Calculated properties

According to LDA on r2SCAN geometries, the antiphase boundary on (110) in RhAl in Pm-3m (with a shift of 1/2[1-11], after sliding sideways from the ideal structure, under 2% compressive biaxial strain in the plane) (remark: the same calculation in r2SCAN missed its lab check) has a fault energy per unit area of 645 mJ/m².
At the HSE06-D3//r2SCAN+rVV10 level, butanal adsorbed on amorphous HfO2 with 6.7 OH per nm² (coverage 0.84 per nm², intact) (remark: not checked against measurements; one small patch, and a learned potential made the glass; a bond of the surface opens) shows an energy of adsorption, negative when adsorption is favorable of -1.26 eV.
At the r2SCAN with HSE06 band edges + a polaron self-interaction correction level, Se on the O site in C-type Y$_2$O$_3$ (remark: a charge may not be stable) shows a 0–0 transition energy for electron capture starting from charge state +1 of 3.69 eV, a structural relaxation energy after a defect of charge +1 captures an electron of 1.18 eV, a mean phonon energy E$_{ph}$ for capture of an electron by the +1 charge state of 51 meV, a lower-bound Huang-Rhys factor for capture of an electron by the defect with charge +1 of 23.2, a classical electron capture barrier for charge state +1 of 1.33 eV and an emission FWHM at 300 K for electron capture in charge state +1 of 0.67 eV.
At the scalar-relativistic CCSD(T) level, a neutral Al atom interacting with a neutral Zr atom in vacuum (lowest electronic state found, classical scattering by the repulsive part of the potential, by centre-of-mass energy) (remark: not checked against measurements; less sure, as one determinant describes the pair poorly) shows a transport cross section at 100 eV of 3.85 Å², a transport cross section at 300 eV of 2.18 Å², a transport cross section at 1000 eV of 1.04 Å² and a transport cross section at 3000 eV of 0.488 Å².
According to optB88-vdW//rev-vdW-DF2, the reaction AlH2(CH3)* → AlH2* + CH3* on Al-terminated γ-TiAl(110) (remark: the same calculation in rev-vdW-DF2 missed its lab check) has a transition-state energy relative to the adsorbed reactant of 0.92 eV and an E$_a$,app (from the gas-phase reactant) of -1.02 eV.
At the PBEsol on HSE06 geometries level, interstitial C next to interstitial C in C in Fd-3m (charge +1, spin 1/2, about C2h symmetry, nucleus: C with 4 C at 1.48 to 1.55 Å, 2.43 Å from the atom with the most spin, mean of 4 alike) (remark: not a gapped ground state in this method) shows a ¹³C isotropic hyperfine parameter a$_{iso}$ of 4.11 MHz, an anisotropic ¹³C HFC A$_{aniso}$ (A∥ = A$_{iso}$ + 2A_aniso) of 0.95 MHz and a spin-up minus spin-down electron count in the atom's Voronoi cell of 0.007 electrons.
At the r2SCAN+rVV10 level, Ti ad-cluster of 4 atoms on Mo(110) (lowest form found, unreacted with the surface) (remark: this method missed its lab check) shows an energy gain per atom on clustering of isolated adatoms (positive if clustering is favorable) of 0.27 eV, a ΔE for detaching one adatom to infinite separation on the surface of 0.52 eV, an energy per atom relative to the bulk metal of -0.24 eV, an E$_b$/n relative to isolated gas-phase atoms (positive = bound) of 5.11 eV and an energy required to break up into separate 2- and 2-atom clusters on the surface of 0.81 eV.
According to transition-state theory on optB88-vdW//r2SCAN+rVV10, H2 adsorbed on amorphous SiO2 with 4.1 OH per nm², carrying the product of O-H* + Mo(cht)(CO)3 → O-Mo(CO)3(cht·H)* (1.45 nm² cell) (remark: not checked against measurements; one patch of a glass that a learned potential made; the slab has a lower form) has an Arrhenius activation energy of molecular desorption at 250 °C of 0.09 eV, a base-10 logarithm of the rate constant for desorption of the intact molecule in s⁻¹ at 150 °C of 12.2, a base-10 logarithm of the rate constant for desorption of the intact molecule in s⁻¹ at 250 °C of 12.5, a base-10 logarithm of the rate constant for desorption of the intact molecule in s⁻¹ at 350 °C of 12.6 and a base-10 logarithm of the rate constant for desorption of the intact molecule in s⁻¹ at 450 °C of 12.7.
According to r2SCAN + transition-state theory with a kT/h prefactor, the •Ga≡N3 defect near the interface of Si$_3$N$_4$ on polar-face Al$_{0.25}$Ga$_{0.75}$N (0.6 Å into the Al0.25Ga0.75N from interface 1, the metal face, (0001), of Al0.25Ga0.75N against Si3N4, total charge 0, reaction: Ga• + H2O → Ga-OH + H) (remark: one path at one site in one model; the bonds that change differ from those named; a higher saddle may be missing; the products have a lower arrangement; not checked against measurements) has a log10(k$_{rev}$/s⁻¹) with zero-point energy correction at 125 °C of 3.2 and a log10(k$_{rev}$/s⁻¹) with zero-point energy correction at 400 °C of 7.4.
At the r2SCAN meta-GGA level, an interstitial nitrogen atom at the commensurate interface between tetragonal MoSi$_2$(110) and the Ta-terminated (0001) surface of WC-type TaN (one solute atom per 0.71 nm², matched at 4:9 surface cells, rotated by 0.1°, TaN strained by 2.8% and 2.5%) (remark: this method missed its lab check; an idealized interface, with no sites tried inside the TaN; the host has moments that may be an artifact; the conductor would break within itself first) shows a Rice-Wang change in work of separation per solute atom, solute on the TaN fracture surface (negative if embrittling) of -1.76 eV and a ΔW$_{sep}$/A, solute on the TaN fracture surface of -0.40 J m-2.
According to HSE06 on r2SCAN geometries, an O atom (bonded to 2 In and 1 Ga at 1.93 to 2.17 Å) in In-Ga-Zn oxide (amorphous, 2:1:1 metal atomic ratio) (defect-free, quenched sample 1) (remark: such values missed their lab check; a learned potential made the glass) has a ¹⁷O quadrupole coupling C_Q (eQV_zz/h) of 3.07 MHz.
At the ωB97M-V/SMD//B3LYP-D4 level, the first intermediate in the aqueous cleavage of the Si-Si bond of Si(AsH2)(SiH3)(OH)-SiH3 (a cluster model of silicon with arsenic) by OH⁻ (3 further explicit waters, etchant at 1 mol/L, associative path; at this point: adduct) shows a Wiberg bond index of the Si–Si bond to the leaving group of 0.93, an IAO atomic charge at the Si centre of 0.89 e and an IAO charge on the leaving Si of 0.32 e.
According to r2SCAN+rVV10, tetrakis(dimethylamido)hafnium adsorbed on a full inhibitor layer of C6H6 (bound by C6H6 → C6H6*; 2.5 per nm²) on clean Ru(0001) (1.57 nm² cell) has a minimum distance between hydrogen atoms of the molecule and hydrogen atoms of the inhibitors of 2.04 angstrom, a vertical position of the precursor's Hf atom relative to the topmost non-hydrogen atom of the unperturbed layer, positive above of 4.2 angstrom and a net Bader charge on the adsorbed molecule of 0.01 e.
According to r2SCAN-D4/SMD//B3LYP-D4 with 12 explicit outer waters, [TaO(OH)$_4$(H$_2$O)]⁻ + H$_4$SiO$_4$ = [TaO(H$_3$SiO$_4$)(OH)$_3$(H$_2$O)]⁻ + H$_2$O (aqueous) (ligand, in any protonation state: silicate) (remark: not checked against measurements, and ωB97M-V/SMD's mean absolute error on binding constants is 1.8 log units) has a common logarithm of the reaction equilibrium constant at 25 °C of 3.2.
At the transition-state theory on r2SCAN-D4//PBE0-D3(BJ) level, the gas-phase reaction Ga(OEt) → GaH + MeCHO (remark: not checked against measurements; the saddle lies below the separated products) shows a log10(k∞/s⁻¹) at 200 °C of -5.0, a log10(k∞/s⁻¹) at 300 °C of -1.4 and a log10(k∞/s⁻¹) at 400 °C of 1.0.
According to B3LYP-D4/C-PCM with 12 explicit outer waters, [Fe(C$_6$H$_4$O$_2$)(OH)(H$_2$O)$_3$]⁰(aq) (octahedral, sextet, ligand bound by 2 phenolic O; ligand, in any protonation state: catecholate) has a mean bond length from Fe to the ligand's phenolic O of 1.987 Å, an average iron–hydroxide bond distance of 1.979 angstrom, a ⟨r(Fe–OH2)⟩ of 2.153 angstrom, a number of solute–outer water hydrogen bonds with the solute as donor of 6 and a count of accepted hydrogen bonds from outer-sphere water of 7.
According to rev-vdW-DF2, the reaction Hf(N(CH3)2)(NH)* → Hf(HN(CH3)2)N* on Hf/N-terminated HfN(100) (remark: this method puts whole depositions too far uphill; the program warned about an electronic state) has a Δ$_r$E for separately adsorbed species of 1.49 eV.
At the HSE06 hybrid DFT level, As on the S site in greenockite (CdS) (remark: not checked against measurements) shows an emission FWHM at 300 K for electron capture in charge state 0 of 0.37 eV.
According to ωB97M-V//ωB97X-D3(BJ), the dissociation of SiF(NH$_2$)$_2$⁻ into Si(NH$_2$)$_2$ and F⁻ in the gas phase (remark: not checked against measurements) has a dissociation energy D_0 of 2.29 eV.
According to B2GP-PLYP-D3(BJ)//ωB97X-D3(BJ), the gas-phase dissociative electron attachment e⁻ + Ru(dmpd) → Ru⁻ + dmpd (dmpd: 2,4-dimethylpentadienyl) (remark: not checked against measurements; an atom's spin-orbit lowering may be too small; spin-contaminated) has a thermochemical reaction threshold ΔE(0 K) of 2.50 eV.
According to RPBE//rev-vdW-DF2, the elementary step cyclo[CH(SiH$_2$)CHCHCHCH]* ⟶ cyclo[CH(SiH)CHCHCHCH]* + H* on the Si-terminated (111) facet of TiSi$_2$ in the C54 structure (remark: not checked against measurements) has a Δ$_r$E for separately adsorbed species of -0.22 eV.
At the r2SCAN+rVV10 level, fluorine ad-atom on a single freestanding sheet of 2H-phase MoTe$_2$ shows a lowest-energy charge state for a mid-gap Fermi level of -1 e.
At the r2SCAN + SOC level, SrAuCd in No. 62 (r2SCAN structure, axes b < a < c) shows a Sharvin conductance per unit area through the (111) plane of 0.408 ×10¹⁵ S/m².
According to r2SCAN+rVV10, the reaction AlH3(NMe3) → AlH3* + NMe3* (AlH3(NMe3) = trihydrido(trimethylamine)aluminium) on bare Cu(111) (0.88 nm² cell) (remark: not checked against measurements) has an energy change from isolated reactants to adsorbed products, surface annealed of -1.72 eV.